First-principles data

When In2GaAsSb2 (space group P3m1) is calculated with SG4, the volume is 30.3 Å³/atom. We ran DFT-r2SCAN on B2NP (space group #160) (+1.5% biaxial strain in the (10-10) plane) and found that its volume is 9.0 Å³/atom. We ran mBEEF on Sn4Te5 (space group #87) and found that its volume is 32.7 Å³/atom. We ran HSE06+D3(BJ) on AlInSe2Te (space group #8) (-1.6% biaxial strain in the (001) plane) and found that its volume is 24.0 Å³/atom. When Ag3TeO4F (space group #215) is calculated with DFT-r2SCAN, the volume is 15.7 Å³/atom. When RhAuZr (space group #107) is calculated with MS-B86bl, the volume is 17.4 Å³/atom. When SnZn2SiSb2P2 (space group #1) is calculated with DFT (LDA), the volume is 23.7 Å³/atom. We ran DFT (LDA) on Sn2Si2CGe3 (space group Amm2) and found that its volume is 20.5 Å³/atom.